DFT results

When WZr₂HfC₄ (Cm, No. 8) (+1% uniaxial strain along [001]) is calculated with PET-OMAD-S (machine-learned potential), the V/N is 11.9 A^3/atom.
We ran r2SCAN+D3(BJ) on Sn₂Cu₃Ag₃ (Pm, No. 6) (+1.6% uniaxial strain along [001]) and found that its electronic DOS in a window of about ±0.4 eV centered on the Fermi energy is 0.247 states/eV per atom, its strain energy E_s is 0.949 meV atom⁻¹ and its axial stress under uniaxial loading (tensile positive) is 1.096 GPa.
We ran revTPSS on PbSi3C4 (P3m1) and found that its V/N is 12.1 A^3/atom.
We ran DFT-LDA on Mo₂Nb₂Hf₂C₅ (Cm, No. 8) (+0.8% biaxial strain in the (001) plane) and found that its computed VBM–CBM gap is 0.00 eV.